TiSi2 in Fddd, randomly placed Ti vacancies, 6.2 per 100 lattice sites, or 19% of the Ti sites by r2SCAN on PBEsol geometries -> N(E$_{F}$) 0.40 states/(eV atom)
bare (010) surface of NiSi (space group Pnma, b < a and b < c), surface Ni atom (bonded to 4 Si, and to Cl of the adsorbate; 0.2 Å above the adsorbate-free surface's top heavy atom; one of 2 alike) beside intact adsorbed SiH2Cl2, adsorbate coverage of 0.89 per nm² by r2SCAN ΔSCF on r2SCAN+rVV10 geometries (remark: its lab check passed, but had no case like this; the thin slab distorts; the surface is metastable, as it has a lower form; its calibration, in a metal, may not carry over; at best metastable, as a reacted form is lower) -> Ni 2p3/2 BE (vs. E$_{F}$, one-point calibration to experiment) 852.87 eV